DFT results

compound & symmetry & case & theory & remark & result \\
\hline
AlInGa2O6 & P-3m1 & - & GGA-PBEsol & without LO-TO splitting & highest zone-center phonon 677 cm⁻¹ \\
RuCo$_2$NiSi$_8$ & R3m & -2% [0001] uniaxial strain & MACE-MPA-0 (machine-learned potential) & - & volume 14 Å³ per atom \\